Simulation summary

Ti₂Nb₂C₃ (C2/m, monoclinic) | r²SCAN | average Bader charge of Ti: 1.62 e | average Bader charge of Nb: 1.26 e | average Bader charge of C: -1.92 e
Dy2Co3Si5 (C2/c) | r²SCAN | average Bader charge of Dy: 1.56 e | average Bader charge of Co: -0.76 e | average Bader charge of Si: -0.17 e
La₃Al₃Si₂ (Cmcm, orthorhombic) | r²SCAN | average Bader charge of La: 1.31 e | average Bader charge of Si: -2.30 e
C₁₉H₁₈N₂O (P1̄, triclinic) | r2SCAN+rVV10 | average Bader charge of C: 0.15 e | average Bader charge of H: 0.05 e | average Bader charge of O: -1.16 e | average Bader charge of N: -1.29 e
CoAuGe₂ (R3̄m, rhombohedral) | r²SCAN | average Bader charge of Co: -0.10 e | average Bader charge of Au: -0.21 e | average Bader charge of Ge: 0.15 e
Rh₆Zn₅Sb (Immm, orthorhombic) | r²SCAN | average Bader charge of Rh: -0.52 e | average Bader charge of Zn: 0.49 e | average Bader charge of Sb: 0.70 e
BaCeAg2Br8 (P-1) | r2SCAN+rVV10 | average Bader charge of Ag: 0.50 e | average Bader charge of Ba: 1.59 e | average Bader charge of Ce: 2.04 e | average Bader charge of Br: -0.58 e
CoNi₂Ir (P2/m, monoclinic) | r²SCAN | average Bader charge of Co: 0.34 e | average Bader charge of Ni: 0.11 e | average Bader charge of Ir: -0.56 e
Bi₂CuScS₅ (Cmc2₁, orthorhombic) | r²SCAN | average Bader charge of Bi: 1.33 e | average Bader charge of Cu: 0.51 e | average Bader charge of Sc: 1.85 e | average Bader charge of S: -1.00 e
Fe₂Rh₃Cu (P3̄m1, trigonal) | r²SCAN | average Bader charge of Fe: 0.71 e | average Bader charge of Rh: -0.52 e | average Bader charge of Cu: 0.15 e
Fe₂RhPd₂Pt (Pmc2₁, orthorhombic) | r²SCAN | average Bader charge of Fe: 0.84 e | average Bader charge of Rh: -0.25 e | average Bader charge of Pd: -0.34 e | average Bader charge of Pt: -0.75 e
Mg₅AgGa₄ (P4/mmm, tetragonal) | r²SCAN | average Bader charge of Mg: 1.55 e | average Bader charge of Ag: -1.63 e | average Bader charge of Ga: -1.53 e
SnTa₃S₈ (P6₃mc, hexagonal) | r²SCAN | average Bader charge of Sn: 1.33 e | average Bader charge of Ta: 2.11 e | average Bader charge of S: -0.96 e
Ca₆In₅Sn (Cmmm, orthorhombic) | r²SCAN | average Bader charge of Ca: 1.31 e | average Bader charge of In: -1.24 e | average Bader charge of Sn: -1.67 e
Ca3Pd2In3Ge (P-62m) | r²SCAN | average Bader charge of Ca: 1.37 e | average Bader charge of Pd: -1.31 e | average Bader charge of In: -0.14 e | average Bader charge of Ge: -1.07 e
RbCuUS₃ (Cmcm, orthorhombic) | r²SCAN | average Bader charge of Rb: 0.84 e | average Bader charge of Cu: 0.45 e | average Bader charge of U: 2.08 e | average Bader charge of S: -1.12 e
BaRuSn₃ (I4mm, tetragonal) | r²SCAN | average Bader charge of Ba: 1.23 e | average Bader charge of Ru: -0.87 e | average Bader charge of Sn: -0.12 e
Rh2O3(II)-type gallium(III) oxide | r²SCAN | average Bader charge of Ga: 1.99 e | average Bader charge of O: -1.33 e
Y₁₂Cu₆In (Im3̄, cubic) | r²SCAN | average Bader charge of Cu: -1.87 e | average Bader charge of In: -2.65 e
K₆Be₈O₁₁ (P1̄, triclinic) | r²SCAN | average Bader charge of K: 0.83 e | average Bader charge of Be: 1.75 e | average Bader charge of O: -1.72 e
Y₂Ti₃Ge₄ (P2₁/c, monoclinic) | r²SCAN | average Bader charge of Y: 1.57 e | average Bader charge of Ti: 1.20 e | average Bader charge of Ge: -1.69 e
V₃NiIr₂ (Cmmm, orthorhombic) | r²SCAN | average Bader charge of V: 1.06 e | average Bader charge of Ni: -0.51 e | average Bader charge of Ir: -1.34 e
La4IrAsSe2 (P2/m) | r2SCAN+rVV10 | average Bader charge of La: 1.60 e | average Bader charge of Ir: -1.93 e | average Bader charge of As: -1.72 e | average Bader charge of Se: -1.38 e
NiRhCu14 (Amm2) | r²SCAN | average Bader charge of Ni: -0.02 e | average Bader charge of Rh: -0.43 e | average Bader charge of Cu: 0.03 e
ErCo₃P₂ (Pmmn, orthorhombic) | r²SCAN | average Bader charge of Er: 1.64 e | average Bader charge of Co: 0.00 e | average Bader charge of P: -0.82 e
Ca₂Pt₄CuSi₃ (P4̄m2, tetragonal) | r²SCAN | average Bader charge of Ca: 1.45 e | average Bader charge of Pt: -1.48 e | average Bader charge of Cu: 0.17 e | average Bader charge of Si: 0.95 e
Na₂CuBr₄ (C2/m, monoclinic) | r2SCAN+U+rVV10 | average Bader charge of Na: 0.87 e | average Bader charge of Cu: 0.84 e | average Bader charge of Br: -0.64 e
SrSmCuS₃ (Pnma, orthorhombic) | r²SCAN | average Bader charge of Sr: 1.56 e | average Bader charge of Sm: 1.92 e | average Bader charge of Cu: 0.39 e | average Bader charge of S: -1.29 e
Y₈Ge₃Te₄S (R3̄m, rhombohedral) | r2SCAN+rVV10 | average Bader charge of Y: 1.72 e | average Bader charge of Ge: -2.16 e | average Bader charge of Te: -1.43 e | average Bader charge of S: -1.61 e
Rb5KAt6 (C2/m) | r2SCAN+rVV10 | average Bader charge of Rb: 0.81 e | average Bader charge of K: 0.82 e | average Bader charge of At: -0.81 e
Fe₇Sb₁₀O₁₈Cl₈ (P1̄, triclinic) | r2SCAN+U+rVV10 | average Bader charge of Fe: 1.45 e | average Bader charge of Sb: 1.95 e | average Bader charge of O: -1.31 e | average Bader charge of Cl: -0.74 e
BaLaRh2In4 (Amm2) | r²SCAN | average Bader charge of Ba: 1.11 e | average Bader charge of La: 1.39 e | average Bader charge of Rh: -1.12 e | average Bader charge of In: -0.07 e